First-principles data

Crystal & Space group & Theory & Remark & Result \\
\hline
InAlPAs & P2221 & r²SCAN & - & arithmetic mean of the Voigt and Reuss shear moduli 38.91 GPa; Young's modulus E in the Hill approximation 99.08 GPa; polycrystalline Poisson's ratio ν (Hill average) 0.273; hardness (Vickers, empirical estimate) 5.876 GPa; longitudinal sound velocity v$_l$ (polycrystalline) 5.412 km s⁻¹; isotropic aggregate V$_S$ 3.023 km s⁻¹ \\
Hf4TiN5 & I4/m & SevenNet-l3i5 (machine-learned potential) & - & arithmetic mean of the Voigt and Reuss shear moduli 118.0 GPa; Young's modulus E in the Hill approximation 307.1 GPa; stiffness matrix element C11 451.7 GPa; stiffness matrix element C12 171.5 GPa; stiffness matrix element C13 148.7 GPa; stiffness matrix element C33 485.1 GPa \\
SrIr4Ga2Ge4 & I-42m & PBEsol & - & arithmetic mean of the Voigt and Reuss shear moduli 85.75 GPa; Young's modulus E in the Hill approximation 216.6 GPa; stiffness matrix element C11 260.1 GPa; stiffness matrix element C12 67.08 GPa; stiffness matrix element C13 108.5 GPa; stiffness matrix element C33 292.9 GPa \\
tetragonal Sr$_2$Ag$_2$In & P4/mbm, No. 127 & PET-MAD-S 1.6 (machine-learned potential) & - & arithmetic mean of the Voigt and Reuss shear moduli 13.96 GPa; Young's modulus E in the Hill approximation 36.86 GPa; stiffness matrix element C11 41.78 GPa; stiffness matrix element C12 31.08 GPa; stiffness matrix element C13 27.92 GPa; stiffness matrix element C33 50.08 GPa \\
orthorhombic Ti$_4$Fe$_2$As$_3$ & Amm2, No. 38 & PET-OMat-S (machine-learned potential) & - & arithmetic mean of the Voigt and Reuss shear moduli 74.92 GPa; Young's modulus E in the Hill approximation 191.1 GPa; polycrystalline Poisson's ratio ν (Hill average) 0.275; longitudinal sound velocity v$_l$ (polycrystalline) 6.026 km s⁻¹; isotropic aggregate V$_S$ 3.357 km s⁻¹; Debye temperature (elastic) 454.8 K \\
Cd6Zn3HgSe2Te8 & Pm & PET-MAD-S 1.6 (machine-learned potential) & - & arithmetic mean of the Voigt and Reuss shear moduli 15.81 GPa; Young's modulus E in the Hill approximation 42.13 GPa; maximum zone-centre phonon frequency ω$_{max}$ of the modelled cell 191.2 cm-1; formation energy referenced to the R3m phases of Cd$_3$Hg$_2$SeTe$_4$ and Cd$_3$Zn$_2$SeTe$_4$ 0.210 meV/atom; polycrystalline Poisson's ratio ν (Hill average) 0.333; longitudinal sound velocity v$_l$ (polycrystalline) 3.280 km s⁻¹ \\
rhombohedral Ba$_2$Pt$_6$GeAs & R$\bar{3}$m, No. 166 & PET-MAD-S 1.6 (machine-learned potential) & - & arithmetic mean of the Voigt and Reuss shear moduli 33.92 GPa; Young's modulus E in the Hill approximation 92.96 GPa; stiffness matrix element C11 190.7 GPa; stiffness matrix element C12 93.12 GPa; stiffness matrix element C13 87.89 GPa; stiffness matrix element C33 162.0 GPa \\
Mg2Ir3Sb & P-3m1 & PBEsol & - & arithmetic mean of the Voigt and Reuss shear moduli 58.62 GPa; Young's modulus E in the Hill approximation 158.8 GPa; stiffness matrix element C11 293.6 GPa; stiffness matrix element C12 133.8 GPa; stiffness matrix element C13 112.5 GPa; stiffness matrix element C33 336.7 GPa \\
orthorhombic Zn$_2$SnSiN$_4$ & Pmn2$_1$, No. 31 & PBEsol & - & arithmetic mean of the Voigt and Reuss shear moduli 87.45 GPa; Young's modulus E in the Hill approximation 225.2 GPa; polycrystalline Poisson's ratio ν (Hill average) 0.288; longitudinal sound velocity v$_l$ (polycrystalline) 7.037 km s⁻¹; isotropic aggregate V$_S$ 3.840 km s⁻¹ \\
SrPtGa3 & Cmcm & MACE-MPA-0 (machine-learned potential) & - & arithmetic mean of the Voigt and Reuss shear moduli 22.16 GPa; Young's modulus E in the Hill approximation 58.08 GPa; polycrystalline Poisson's ratio ν (Hill average) 0.310; longitudinal sound velocity v$_l$ (polycrystalline) 3.219 km s⁻¹; isotropic aggregate V$_S$ 1.688 km s⁻¹; Debye temperature (elastic) 203.7 K \\
triclinic Cd$_4$ZnSe$_4$S & P1, No. 1 & Stillinger-Weber (force field) & - & arithmetic mean of the Voigt and Reuss shear moduli 32.70 GPa; Young's modulus E in the Hill approximation 82.60 GPa; maximum zone-centre phonon frequency ω$_{max}$ of the modelled cell 401.9 cm-1; formation energy referenced to the I$\bar{4}$ phases of Cd$_4$ZnS$_5$ and Cd$_4$ZnSe$_5$ 1.904 meV/atom; polycrystalline Poisson's ratio ν (Hill average) 0.263; longitudinal sound velocity v$_l$ (polycrystalline) 4.299 km s⁻¹ \\
monoclinic sodium strontium orthoborate & C2/m, No. 12 & SevenNet-l3i5 (machine-learned potential) & - & arithmetic mean of the Voigt and Reuss shear moduli 31.93 GPa; Young's modulus E in the Hill approximation 83.48 GPa; maximum zone-centre phonon frequency ω$_{max}$ of the modelled cell 1213 cm-1; polycrystalline Poisson's ratio ν (Hill average) 0.307; longitudinal sound velocity v$_l$ (polycrystalline) 5.565 km s⁻¹; isotropic aggregate V$_S$ 2.935 km s⁻¹ \\
trigonal Rb$_2$KNb$_3$O$_9$ & P3m1, No. 156 & PBEsol & - & arithmetic mean of the Voigt and Reuss shear moduli 36.39 GPa; Young's modulus E in the Hill approximation 98.58 GPa; maximum zone-centre phonon frequency ω$_{max}$ of the modelled cell 849.9 cm-1; formation energy referenced to the R3m phases of KNbO$_3$ and RbNbO$_3$ 1.660 meV/atom; polycrystalline Poisson's ratio ν (Hill average) 0.354; longitudinal sound velocity v$_l$ (polycrystalline) 5.520 km s⁻¹ \\
tetragonal Ta$_2$Co$_2$Al & P4/mbm, No. 127 & SevenNet-0 (machine-learned potential) & - & arithmetic mean of the Voigt and Reuss shear moduli 26.29 GPa; Young's modulus E in the Hill approximation 75.66 GPa; stiffness matrix element C11 234.8 GPa; stiffness matrix element C12 176.5 GPa; stiffness matrix element C13 201.0 GPa; stiffness matrix element C33 232.5 GPa \\
cubic Ag$_{12}$In$_3$Au & Im$\bar{3}$m, No. 229 & PET-OMat-S (machine-learned potential) & - & arithmetic mean of the Voigt and Reuss shear moduli 18.93 GPa; Young's modulus E in the Hill approximation 52.75 GPa; maximum zone-centre phonon frequency ω$_{max}$ of the modelled cell 140.8 cm-1; formation energy referenced to the Pm$\bar{3}$m phases of Ag$_3$In and Ag$_3$Au -7.403 meV/atom; polycrystalline Poisson's ratio ν (Hill average) 0.394; longitudinal sound velocity v$_l$ (polycrystalline) 3.254 km s⁻¹ \\
rhombohedral SrMg$_2$Au$_4$Al & R$\bar{3}$m, No. 166 & MACE-MPA-0 (machine-learned potential) & - & arithmetic mean of the Voigt and Reuss shear moduli 20.48 GPa; Young's modulus E in the Hill approximation 54.42 GPa; stiffness matrix element C11 101.7 GPa; stiffness matrix element C12 48.83 GPa; stiffness matrix element C13 40.75 GPa; stiffness matrix element C33 50.70 GPa \\
tetragonal Pt$_4$Ni$_5$ & I4/mmm, No. 139 & EAM (force field) & - & arithmetic mean of the Voigt and Reuss shear moduli 56.55 GPa; Young's modulus E in the Hill approximation 155.4 GPa; stiffness matrix element C11 301.3 GPa; stiffness matrix element C12 127.5 GPa; stiffness matrix element C13 181.8 GPa; stiffness matrix element C33 261.1 GPa \\
monoclinic NbV$_3$O$_{10}$ & Pm, No. 6 & PET-OMAD-S+D3(BJ) (machine-learned potential) & - & arithmetic mean of the Voigt and Reuss shear moduli 35.91 GPa; Young's modulus E in the Hill approximation 88.91 GPa; maximum zone-centre phonon frequency ω$_{max}$ of the modelled cell 1070 cm-1; formation energy referenced to the P21/m phases of V$_2$O$_5$ and Nb$_2$O$_5$ 14.30 meV/atom; polycrystalline Poisson's ratio ν (Hill average) 0.238 \\
orthorhombic Pt$_4$NiAlCo$_4$ & Cmmm, No. 65 & PET-OMat-S (machine-learned potential) & - & arithmetic mean of the Voigt and Reuss shear moduli 91.35 GPa; Young's modulus E in the Hill approximation 233.2 GPa; maximum zone-centre phonon frequency ω$_{max}$ of the modelled cell 308.9 cm-1; polycrystalline Poisson's ratio ν (Hill average) 0.276; longitudinal sound velocity v$_l$ (polycrystalline) 4.608 km s⁻¹; isotropic aggregate V$_S$ 2.563 km s⁻¹ \\
tetragonal Hf$_4$Si$_4$TeS$_3$ & I4mm, No. 107 & PET-OMat-S (machine-learned potential) & doubtful: it relaxed to a cell whose proportions differ from the given one's by over 8% & arithmetic mean of the Voigt and Reuss shear moduli 52.70 GPa; Young's modulus E in the Hill approximation 123.8 GPa; maximum zone-centre phonon frequency ω$_{max}$ of the modelled cell 407.0 cm-1; formation energy referenced to the P4/nmm phases of HfSiS and HfSiTe 37.17 meV/atom; polycrystalline Poisson's ratio ν (Hill average) 0.174; longitudinal sound velocity v$_l$ (polycrystalline) 4.234 km s⁻¹ \\
rhombohedral MgYCo$_3$Cu & R3m, No. 160 & SevenNet-l3i5 (machine-learned potential) & - & arithmetic mean of the Voigt and Reuss shear moduli 42.92 GPa; Young's modulus E in the Hill approximation 113.9 GPa; maximum zone-centre phonon frequency ω$_{max}$ of the modelled cell 286.9 cm-1; formation energy referenced to the F$\bar{4}$3m phases of MgYCu$_4$ and MgYCo$_4$ 13.28 meV/atom; polycrystalline Poisson's ratio ν (Hill average) 0.327; longitudinal sound velocity v$_l$ (polycrystalline) 4.988 km s⁻¹ \\
Cu2PSe4 & I-42m & SevenNet-l3i5 (machine-learned potential) & - & arithmetic mean of the Voigt and Reuss shear moduli 11.44 GPa; Young's modulus E in the Hill approximation 30.91 GPa; stiffness matrix element C11 44.24 GPa; stiffness matrix element C12 27.72 GPa; stiffness matrix element C13 31.12 GPa; stiffness matrix element C33 42.01 GPa \\
Ta2RuCo2Ni3 & Amm2 & SevenNet-l3i5 (machine-learned potential) & - & arithmetic mean of the Voigt and Reuss shear moduli 63.10 GPa; Young's modulus E in the Hill approximation 173.1 GPa; maximum zone-centre phonon frequency ω$_{max}$ of the modelled cell 261.6 cm-1; formation energy referenced to the Cmmm phases of Ta$_2$RuCo$_5$ and Ta$_2$RuNi$_5$ 7.318 meV/atom; polycrystalline Poisson's ratio ν (Hill average) 0.372; longitudinal sound velocity v$_l$ (polycrystalline) 5.018 km s⁻¹ \\
K2CdGeO4 & I-4 & PBEsol & - & arithmetic mean of the Voigt and Reuss shear moduli 15.06 GPa; Young's modulus E in the Hill approximation 41.08 GPa; stiffness matrix element C11 113.2 GPa; stiffness matrix element C12 33.38 GPa; stiffness matrix element C13 46.77 GPa \\
monoclinic In$_2$Al$_5$P$_4$Sb$_3$ & Cm, No. 8 & PET-OMat-S+D3(BJ) (machine-learned potential) & - & arithmetic mean of the Voigt and Reuss shear moduli 31.86 GPa; Young's modulus E in the Hill approximation 81.99 GPa; polycrystalline Poisson's ratio ν (Hill average) 0.287; hardness (Vickers, empirical estimate) 4.811 GPa \\
monoclinic YSc$_3$Si$_6$Ge$_6$ & Cm, No. 8 & PET-OMat-S (machine-learned potential) & - & arithmetic mean of the Voigt and Reuss shear moduli 51.22 GPa; Young's modulus E in the Hill approximation 126.7 GPa; maximum zone-centre phonon frequency ω$_{max}$ of the modelled cell 398.1 cm-1; formation energy referenced to the C2/m phases of Y$_2$Si$_3$Ge$_3$ and Sc$_2$Si$_3$Ge$_3$ 8.275 meV/atom; polycrystalline Poisson's ratio ν (Hill average) 0.237; longitudinal sound velocity v$_l$ (polycrystalline) 5.634 km s⁻¹ \\
orthorhombic Mg$_4$La$_2$NiAu & Amm2, No. 38 & MACE-MPA-0 (machine-learned potential) & - & arithmetic mean of the Voigt and Reuss shear moduli 22.44 GPa; Young's modulus E in the Hill approximation 58.93 GPa; polycrystalline Poisson's ratio ν (Hill average) 0.313; longitudinal sound velocity v$_l$ (polycrystalline) 3.869 km s⁻¹; isotropic aggregate V$_S$ 2.019 km s⁻¹; Debye temperature (elastic) 233.9 K \\
ScBiO4 & Cmmm & HSE06 & - & arithmetic mean of the Voigt and Reuss shear moduli 83.80 GPa; Young's modulus E in the Hill approximation 216.2 GPa; polycrystalline Poisson's ratio ν (Hill average) 0.290; longitudinal sound velocity v$_l$ (polycrystalline) 6.402 km s⁻¹; isotropic aggregate V$_S$ 3.482 km s⁻¹; Debye temperature (elastic) 495.3 K \\
trigonal Sr$_5$CaZn$_4$Ga$_2$ & P3m1, No. 156 & MACE-MPA-0 (machine-learned potential) & - & arithmetic mean of the Voigt and Reuss shear moduli 19.86 GPa; Young's modulus E in the Hill approximation 47.84 GPa; maximum zone-centre phonon frequency ω$_{max}$ of the modelled cell 140.0 cm-1; formation energy referenced to the P$\bar{3}$m1 phases of Ca$_3$Zn$_2$Ga and Sr$_3$Zn$_2$Ga 7.665 meV/atom; polycrystalline Poisson's ratio ν (Hill average) 0.205; longitudinal sound velocity v$_l$ (polycrystalline) 3.594 km s⁻¹ \\
rhombohedral MgScPd$_4$Sn$_2$ & R$\bar{3}$m, No. 166 & PET-OMat-S (machine-learned potential) & - & arithmetic mean of the Voigt and Reuss shear moduli 30.18 GPa; Young's modulus E in the Hill approximation 83.21 GPa; stiffness matrix element C11 173.7 GPa; stiffness matrix element C12 92.45 GPa; stiffness matrix element C13 75.80 GPa; stiffness matrix element C33 191.8 GPa \\
monoclinic SrCaPtLi & Cm, No. 8 & PET-OMat-S (machine-learned potential) & - & arithmetic mean of the Voigt and Reuss shear moduli 12.74 GPa; Young's modulus E in the Hill approximation 31.90 GPa; maximum zone-centre phonon frequency ω$_{max}$ of the modelled cell 417.0 cm-1; formation energy referenced to the R3m phases of Sr$_2$PtLi and Ca$_2$PtLi 3.352 meV/atom; polycrystalline Poisson's ratio ν (Hill average) 0.252; longitudinal sound velocity v$_l$ (polycrystalline) 2.917 km s⁻¹ \\
hexagonal AuCoS$_2$ & P6$_3$/mmc, No. 194 & SevenNet-l3i5 (machine-learned potential) & - & arithmetic mean of the Voigt and Reuss shear moduli 32.84 GPa; Young's modulus E in the Hill approximation 87.90 GPa; stiffness matrix element C11 110.2 GPa; stiffness matrix element C12 51.22 GPa; stiffness matrix element C13 74.66 GPa; stiffness matrix element C33 284.6 GPa \\